DFT results

crystal  space group  theory  remark  energy of mixing from PbSe and PbTe in the Fm-3m structure [meV/atom]
cubic ordered PbTe<sub>0.75</sub>Se<sub>0.25</sub>  Pm-3m  PET-MAD-S 1.6 (machine-learned potential)  doubtful: the cell and its end members may not have kept one structure  25.70
tetragonal ordered PbTe<sub>0.5</sub>Se<sub>0.5</sub>  P4/mmm  LDA  doubtful: it includes the strain energy of another functional's geometry  33.33